Computed values

VNi2, (010) film, about 7 Å thick, with Cr for the outermost V; LDA (VWN); computed band gap: 0.00 eV
Pt₂Ir₂GeSi₃ (Pm), As atom occupying a Si lattice site (site 2 of 3), 16.7% As substitution; DFT-r2SCAN; density of states within about 0.4 eV of the Fermi energy: 0.183 states/eV per atom